Simulation summary

Σ21 (541)[-111] symmetric tilt grain boundary in fcc Ag; r2SCAN + Landauer transport (remark: this method missed its lab check); RA 0.102 fΩ m²; electron reflection coefficient R (mean) 8.44 %; specific Landauer conductance (per unit area) 0.8233 ×10¹⁵ S/m²